## VHSe2 (No. 160)
r2SCAN+rVV10 results
energy above the ground-state hull: 30 meV per atom
E_coh: 3.78 eV per atom
density: 5.77 g/cm3

## Fr2ZrAg2Po4 (No. 21)
r2SCAN+rVV10 results
energy above the ground-state hull: 0.0 meV per atom
density: 7.49 g/cm3
energy of formation including the spin-orbit interaction: -0.625 eV per atom